- magnesium iodide (MgI2), neutral iodine vacancy in a sheet, 36-atom cell: HSE06 calculated widest DOS gap near the Fermi level E_F 2.600 eV, calculated electronic gap between occupied and empty levels 1.331 eV, total spin moment m_s of the cell 1 μB, max. atomic spin moment m_s 0.032 μB
- B3 aluminum antimonide(110) slab, 19.8 Å film: GGA-PBEsol (remark: doubtful: it includes the strain energy of another functional's geometry) E_surf 0.6 J/m^2
- Ba3LaAs2(100) slab (#71), 9.3 Å film: GGA-PBEsol mean nearest-neighbour distance 3.127 Å, extent of the slab's atomic coordinates along the surface normal 7.739 Å, minimum interatomic distance 3.010 Å
- In3GaTe4 (#2): r²SCAN lattice constant a 4.362 Å, b lattice parameter 7.486 Å, lattice constant c 7.549 Å